Computed values

Task: estimate the r2SCAN+U result for the monoclinic Bi3FeO7(100) surface in P21, monoclinic (2 Bi termination above O, from the bulk band edges).
Answer: ionization potential 4.8 eV

Task: estimate the DFT-HSE06 result for the (010) surface of orthorhombic strontium thioaluminate (SrAl2S4) in Fddd, orthorhombic (S termination above Al, from the bulk band edges).
Answer: ionization potential 7.7 eV

Task: estimate the DFT-r2SCAN result for the orthorhombic KNaGeO3(110) surface in Pna21, orthorhombic (Na termination above KO, from the bulk band edges).
Answer: ionization potential 4.8 eV

Q: What does DFT-r2SCAN give for the rhombohedral ScAlCO(10-11) surface in R-3m, rhombohedral (a half-occupied layer of Sc termination above O, from the bulk band edges)?
A: The ionization potential is 2.8 eV.

Task: estimate the DFT-HSE06 result for the (011) surface of Cs3AsSe4 in Pnma (ending in half a plane of Se over Se, from the bulk band edges).
Answer: ionization potential 5.5 eV

Task: estimate the r2SCAN+U result for the orthorhombic BaNiPdO4(101) surface in Imma, orthorhombic (a half-occupied layer of Ni termination above Ba, from the bulk band edges).
Answer: ionization potential 2.0 eV

Q: What does DFT-HSE06 give for the (001) surface of CaMgSnO4 in Imma (ending in Sn2O4 over Ca, from the bulk band edges)?
A: The ionization potential is 7.3 eV.

Q: What does DFT-HSE06 give for the triclinic Ga3AlO6(001) surface in P-1, triclinic (2 O termination above GaAl, from the bulk band edges)?
A: The ionization potential is 9.2 eV.

Task: estimate the DFT-r2SCAN result for the (10-110) surface of rhombohedral barium metaborate (BaB2O4) in R-3c, rhombohedral (O termination above BO, from the bulk band edges).
Answer: ionization potential 6.4 eV

Q: What does DFT-HSE06 give for the hexagonal Sr4Zn3F14(11-20) surface in P-62m, hexagonal (2 F termination above 2 F and Sr4F2, from the bulk band edges)?
A: The ionization potential is 8.9 eV.

Task: estimate the DFT-r2SCAN result for the huntite-type yttrium gallium borate(10-11) surface (O termination above O and B, from the bulk band edges).
Answer: ionization potential 7.6 eV

Q: What does DFT-HSE06 give for the orthorhombic Cs2MnSnTe4(010) surface in Fddd, orthorhombic (2 Te termination above Cs2MnSn, from the bulk band edges)?
A: The ionization potential is 5.4 eV.

Task: estimate the DFT-r2SCAN result for the fergusonite yttrium orthoniobate(110) surface in C2/c, monoclinic (YO termination above O, from the bulk band edges).
Answer: ionization potential 5.7 eV

Task: estimate the DFT-HSE06 result for the (100) surface of Sr2Ni(PO4)2 in P21/c (ending in O over Sr, from the bulk band edges).
Answer: ionization potential 6.4 eV

Task: estimate the DFT-r2SCAN result for the (010) surface of monoclinic LaYO2(O2) in Cm, monoclinic (LaYO2(O2) termination above LaYO2(O2), from the bulk band edges).
Answer: ionization potential 4.7 eV

Q: What does r2SCAN+U give for the triclinic AgFeV2O7(001) surface in P-1, triclinic (O termination above Ag, from the bulk band edges)?
A: The ionization potential is 7.0 eV.

Q: What does DFT-r2SCAN give for the (111) surface of Ba2Ta6O15(TeO3)2 in C2/m (ending in O over O, Te, O, Ba and O, from the bulk band edges)?
A: The ionization potential is 7.4 eV.

Task: estimate the DFT-HSE06 result for the (010) surface of matteuccite (NaHSO4·H2O) (O (out of HO) termination above H (out of HO) and H, from the bulk band edges).
Answer: ionization potential 8.7 eV

Task: estimate the r2SCAN+rVV10 result for the (001) surface of monoclinic dithallium tritelluride (Tl2Te3) in C2/c, monoclinic (Te termination above Te and Tl, from the bulk band edges).
Answer: ionization potential 5.0 eV

Q: What does r2SCAN+rVV10 give for the monoclinic BiN2F3(001) surface in P21/m, monoclinic (N termination above N and 2 F, from the bulk band edges)?
A: The ionization potential is 8.3 eV.

Q: What does r2SCAN+rVV10 give for the (01-1) surface of triclinic VO(S2O7)(SO4) in P-1, triclinic (O termination above 2 O, S, O, VO, O, O, O and S, from the bulk band edges)?
A: The ionization potential is 9.2 eV.

Q: What does DFT-HSE06 give for the trigonal SrCa2P2(0001) surface in P-3m1, trigonal (Ca termination above P, from the bulk band edges)?
A: The ionization potential is 3.1 eV.

Q: What does DFT-HSE06 give for the rhombohedral Sc7BCl12(11-20) surface in R3, rhombohedral (Cl termination above Cl, Cl and Sc, from the bulk band edges)?
A: The ionization potential is 4.4 eV.

Q: What does DFT-HSE06 give for the (10-1) surface of Al2Te5 in C2/m (ending in half a plane of Te over Te and Te, from the bulk band edges)?
A: The ionization potential is 5.1 eV.